wurtzite GaN [P63mc], Fe on Ga's site next to Mg on Ga's site, charge -1, spin 5/2, about Cs symmetry, nucleus: Ga with 4 N at 1.91 to 1.96 Å, 3.21 Å from the atom with the most spin, mean of 2 alike; HSE06 (remark: the isotropic part lacks core polarization); principal value of A(⁶⁹Ga) closest to zero: 5.31 MHz; intermediate-magnitude principal value of the ⁶⁹Ga hyperfine tensor: 6.04 MHz; largest-magnitude principal value of the ⁶⁹Ga hyperfine tensor: 8.26 MHz